Compound; System; Theory; Remark; Mean S–host bond length with S in the top atomic layer [Å]; Average bond length between S in the second atomic layer and its host neighbors [Å]; Mean S–host bond length in the ninth atomic layer [Å]
clean Si(001)-2×1; neutral S atom on Si's site, 2.36 nm² cell; r²SCAN+rVV10; the reference's carrier lies at the surface, so it depends on that one's depth; 2.34; 2.40; 2.35